Calculated properties

According to r²SCAN, LaYIr2B2N2 (space group P4mm) has a cell length a of 3.802 Å, a c of 7.522 Å, a crystal density of 10.11 g/cm3 and a nearest-neighbor distance averaged over all atoms of 1.894 Å.

At the PBEsol+D3 level, Mg7Sn (space group Fm-3m) shows a volume of 22 Å³/atom.

According to GGA-PBEsol, HfCu2 (space group I4/mmm) has a ΔHf of -0.1 eV atom⁻¹.

At the DFT-LDA level, Sn2Te5 (space group C2/m) shows a theoretical band gap Eg of 0.4 eV.

At the r²SCAN level, Zn2OS (space group Cm) shows a softest optical mode frequency at q = 0 (negative if unstable) of 75.71 1/cm.

According to RS-DDH, PH2F3 (space group Cmcm) (at 1 GPa) has a theoretical band gap Eg of 11.5 eV.

At the r2SCAN+SOC level, Ta3PtB4 (space group Pmmm) shows a theoretical band gap Eg of 0.0 eV.

According to HSE, Al5N4P (space group Imm2) (remark: without LO-TO splitting) has a highest-frequency Γ mode without LO–TO splitting of 792 1/cm.